Simulation summary

According to r²SCAN+U+rVV10, Mg5FeCl12 (No. 12) has a hole mass (along a) of 4.0 m_e and a hole mass (along b) of 38 m_e.
According to r²SCAN, Sr2Ag5Ga2 (No. 123) has a unscreened plasma energy of free electrons of 4.87 eV, a least unscreened plasma energy over polarisations of 4.79 eV, a lowest plasmon of 9.01 eV, a plasmonic quality −ε1/ε2 at 633 nm of 0.47, a sunlight absorbed by an opaque piece of 32 % and a daylight through a 10 nm film of 30 %.
According to r²SCAN+U+rVV10, Cs4KMn3Br12 (No. 229) has an electrons per atom (filled shells, Cs 5p) of 6.0, a band centre from the Fermi level (filled shells, Cs 5p) of -7.16 eV, an electrons per atom (filled shells, K 3p) of 6.0, a band centre from the Fermi level (filled shells, K 3p) of -12.50 eV, an electrons per atom (filled shells, Mn 3d) of 5.2 and a band centre from the Fermi level (filled shells, Mn 3d) of -3.86 eV.
At the r²SCAN level, Li4Tb3BiS8 (No. 166) shows a volume of 20.9 Å³ per atom.
According to r²SCAN + SOC, C16H14S4 (P21/c) has a valence spin splitting of 0.00 meV, a valence spin splitting coefficient α of 0.00 eV Å, a conduction spin splitting of 0.00 meV and a conduction spin splitting coefficient α of 0.00 eV Å.
At the r²SCAN+rVV10 level, Ta3Te4Se2 (No. 12) shows a volume of 25.4 Å³ per atom.
At the r²SCAN level, SrPt6B2 (No. 191) shows a states at the Fermi level of 0.28 per eV per atom.
At the r²SCAN level, BaYb(CN2)Cl2 (Cm) shows an energy above hull of 84 meV/atom, a cohesive energy of 5.14 eV/atom, a density of 4.68 g/cm³ and a formation energy with spin-orbit coupling of -1.718 eV/atom.
At the HSE06 level, Cr2OCl2 (No. 70) shows a calculated band gap of 3.86 eV.
According to r²SCAN shifted to the HSE06 gap, Ba11Os4O24 (No. 88) has a calculated onset above band gap of 0.03 eV, an onset of direct absorption at 10 per μm of 1.48 eV, a direct absorption at 589 nm of 3.6 per μm and an efficiency of an ideal solar cell 0.5 μm thick by direct absorption of 29.6 %.
At the r²SCAN level, ScZn2Ga3 (Cmmm) shows an electrons per atom (filled shells, Ga 4p) of 2.5 and a band centre from the Fermi level (filled shells, Ga 4p) of -3.78 eV.
According to r²SCAN, CrIrBe4 (No. 216) has a wavelength (dip in reflectance) of 460 nm and a reflectance (dip in reflectance) of 43 %.
According to r²SCAN, La5YAu6 (No. 71) has a mean Bader charge (La) of 1.48 e, a mean Bader charge (Y) of 1.76 e and a mean Bader charge (Au) of -1.52 e.
According to r²SCAN+rVV10, Rb2TlTaSe4 (No. 121) has a mean Bader basin volume (Rb) of 28.3 Å³, a mean Bader basin volume (Tl) of 33.3 Å³, a mean Bader basin volume (Ta) of 16.3 Å³ and a mean Bader basin volume (Se) of 39.8 Å³.
According to r²SCAN+rVV10, CsNa2SbS4 (No. 121) has a field gradient Vzz (S) of 19.3 ×10²¹ V/m², a field gradient's asymmetry (S) of 0.09, a quadrupole coupling size (S) of 32.4 MHz and a highest NQR line (S) of 16.2 MHz.
According to r²SCAN+rVV10, La2HCl3 (No. 12) has a distance to the next valence band of its spin of 0.70 eV.
At the r²SCAN+rVV10 level, CdC6O4Cl2·3H2O (C2/c) shows a distance to the next valence band of 0.00 eV.
According to r²SCAN, Sr2Pt4As3 (No. 119) has a shear modulus of 23.8 GPa, a Young's modulus of 66.7 GPa, a Poisson ratio of 0.40, a density of 10.5 g/cm³, a hydrostatic bulk modulus of 110 GPa and a universal anisotropy index of 5.7.
At the r²SCAN+U level, ZnMnSnO4 (P4122) shows an elastic constant (C11) of 234 GPa, an elastic constant (C12) of 98.3 GPa, an elastic constant (C13) of 129 GPa, an elastic constant (C33) of 199 GPa, an elastic constant (C44) of 69.3 GPa and an elastic constant (C66) of 33.8 GPa.
According to r²SCAN+U shifted to the HSE06 gap, Na2CaFeCl6 (No. 1) has a refractive index at long wavelengths of 1.69, an electronic permittivity of 2.85, a refractive index at 589 nm of 1.71, a birefringence at long wavelengths of 0.009, a birefringence at 589 nm of 0.011 and a Abbe number of 40.
At the r²SCAN shifted to the HSE06 gap level, La2Nb3O8S2 (Pnnm) shows a refractive index at long wavelengths of 2.44, an electronic permittivity of 5.93, a refractive index at 589 nm of 2.62, a birefringence at long wavelengths of 0.249, a birefringence at 589 nm of 0.507 and an onset of direct absorption at 1 per μm of 2.38 eV.
At the r²SCAN level, V3B2 (P4/mbm) shows a states at the Fermi level of 0.31 per eV per atom.
At the r²SCAN level, TiWP2 (P-3m1) shows a field gradient Vzz (P) of -1.12 ×10²¹ V/m² and a field gradient's asymmetry (P) of 0.00.
According to r²SCAN+rVV10, BiInSe2 (R-3m) has a colour CIELAB (L*) of 85, a colour CIELAB (a*) of -3, a colour CIELAB (b*) of 13 and a colour CIELAB (C*) of 13.